[DFT (PBEsol)] Sr2ZrTiO6 [P4/mmm], at 5 GPa: m_e* = 0.59 m₀
[r2SCAN meta-GGA] β-pyrochlore CsOs2O6, at p = 9 GPa: unit cell dimension a = 9.969 angstrom, ρ_calc = 8.171 g cm⁻³, mean distance to the closest neighbouring atom = 2.016 angstrom, shortest Os–neighbor distance in the first coordination shell = 1.884 angstrom, largest Os–ligand distance in the first coordination shell = 1.884 angstrom, relative volume variation = -5.272 %; vs experiment: CsOs2O6 (β-pyrochlore, Fd-3m) at ambient pressure: a = 10.149 Å
[PET-OMat-S (machine-learned potential)] orthorhombic La4Mn3FeSi4 [Pmm2], (001)-plane biaxial strain: -3%: E(ε) − E(0) = 10.86 meV/atom, average in-plane stress (σ_xx + σ_yy)/2 (tensile > 0) = -3.095 GPa
[DFT (PBEsol)] hexagonal TiVN2 [P-6m2], at p = 4 GPa: theoretical bandgap energy = 0.0 eV
[DFT-LDA] YCI, sheet, +1.5% uniaxial strain in its plane, at right angles to a shortest lattice vector: density of electronic states g(E) within roughly 0.2 eV on either side of the Fermi level = 0.292 states/eV per atom, E(ε) − E(0) = 1.157 meV/atom, σ_2D (uniaxial, tensile positive) = 1.027 N/m
[PET-MAD-S 1.6 (machine-learned potential)] CaLa2Te4 [I-42d]: E_form = -1.9 eV atom⁻¹
[SevenNet-l3i5 (machine-learned potential)] cubic RbKCa2F6 [Fm-3m]: E_form = -3.5 eV atom⁻¹
[WC] L12 FeNi3 [Pm-3m]: net spin moment = 1.2 μB/atom; vs experiment: saturation moment per atom 1.2 μB (Cu3Au type, ordered, approximate)
[r2SCAN meta-GGA] monoclinic BeHg3Zn2S6 [Cm]: unit cell dimension a = 20.71 angstrom, b lattice parameter = 3.913 angstrom, c = 6.806 angstrom, ρ_calc = 5.947 g cm⁻³, mean distance to the closest neighbouring atom = 2.315 angstrom, angle between the a and c axes of the conventional cell = 109.0 °
[PBE+D3(BJ)] trigonal ordered GaSe0.75S0.25 [P3m1], (0001)-plane biaxial strain: -1%: out-of-plane strain ε_⊥ for the (0001) orientation = 0.625 %
[MACE-MPA-0 (machine-learned potential)] CrMn3Te4 [C2/m]: E_form = -0.1 eV atom⁻¹
[LAK] orthorhombic ordered Ta0.25Nb0.75Bi [Pmm2]: theoretical bandgap energy = 0.0 eV
[DFT (PBEsol)] hexagonal NaMg14V [P-6m2], (0001)-plane biaxial strain: -0.8%: unit cell dimension a = 6.287 angstrom, c = 10.29 angstrom, ρ_calc = 1.953 g cm⁻³, mean distance to the closest neighbouring atom = 3.073 angstrom, shortest Mg–neighbor distance in the first coordination shell = 3.037 angstrom, largest Mg–ligand distance in the first coordination shell = 3.248 angstrom
[DFT (PBEsol)] Cu3Au-type Ni3Pt: density of electronic states g(E) within roughly 0.2 eV on either side of the Fermi level = 1.628 states/eV per atom, average electron speed at the Fermi level = 2.543 10⁵ m/s, spin polarisation near the Fermi level = -61.38 %, Hill-averaged shear modulus G_H = 102.1 GPa, VRH Young's modulus = 267.6 GPa, stiffness matrix element C11 = 319.5 GPa
[AM05] rhombohedral In5Al2P4As3 [R3m] (remark: doubtful: the gap is so narrow that the bands may be inverted): hole effective mass m_h* harmonically averaged over directions = 0.096 m₀
[PBE0] diamond-cubic germanium [Fd-3m]: theoretical bandgap energy = 0.7 eV
[RPBE] rhombohedral Pb2SnTiO6 [R3m] (remark: doubtful: it includes the strain energy of another functional's geometry): energy relative to the Pmm2 phase = 7.78 meV/atom
[PBE+D3] hexagonal InGa2N3 [P6_3mc], (0001)-plane biaxial strain: -1.5%: hole effective mass m_h* harmonically averaged over directions = 0.259 m₀
[MACE-MPA-0 (machine-learned potential)] GeSiN2O [Cc], +0.5% biaxial strain in the (001) plane: atomic volume = 13 Å³ per atom
[PET-MAD-S 1.6 (machine-learned potential)] HfWTi2Si4 [Pm], +1.5% biaxial strain in the (001) plane: atomic volume = 15 Å³ per atom
[PBE+D3(BJ)] NbWS2Se2 [P-6m2], +3% biaxial strain in the (0001) plane: out-of-plane strain ε_⊥ for the (0001) orientation = -0.925 %
[HSE06@PBE] Li3As [P63/mmc], on the lattice of Li3Sb: theoretical direct band gap = 1.708 eV
[HSE06 hybrid DFT] monoclinic NaCrSe2 [C2/m] (remark: not the ground state): theoretical bandgap energy = 1.3 eV
[DFT (PBE)] cubic Cu2CdPb [Fm-3m]: density of electronic states g(E) within roughly 0.2 eV on either side of the Fermi level = 0.314 states/eV per atom, average electron speed at the Fermi level = 11.22 10⁵ m/s